Calculated properties

Compound; Symmetry; Theory; Remark; Result
CuNi2PtO5; Cmmm; r²SCAN+U; the magnetic order is undecided; "maximum local magnetic moment 1.66 μ_B; magnetization 0.01 T; abs((N_↑ − N_↓)/(N_↑ + N_↓)) at EF 38 %; FM stabilisation energy against the most favourable competing order -54 meV per magnetic atom"
Au2RuMoO6; Pm; r²SCAN; -; average volume per atom 16 A^3/atom